r2SCAN meta-GGA run on TiTaVSi6 in P2, -1% biaxial strain in the (100) plane finished: a-axis length = 4.664 angstrom, b-axis lattice constant = 6.413 angstrom, unit-cell parameter c = 4.641 angstrom, density = 6.152 g/cm3, avg. NN distance r_NN = 2.493 angstrom, minimum first-shell coordination distance d_min of Si = 2.461 angstrom
r2SCAN+SOC run on NbWS₄, 2D sheet finished: DOS within ~0.2 eV of E_F = 0.391 states/eV per atom
DFT (PBE) run on rutile TiO2 in P42/mnm, -2.4% uniaxial strain along [001], other dimensions held finished: theoretical minimum direct energy gap = 1.878 eV; vs experimental value: unstrained TiO2 (rutile, P42/mnm): smallest direct gap = 3.2 eV
DFT (PBEsol) run on monoclinic Fe₃Co₃PtNi₅ in Pm, ε_[001] = +2.4%, uniaxial finished: volume per atom = 11.1 A^3/atom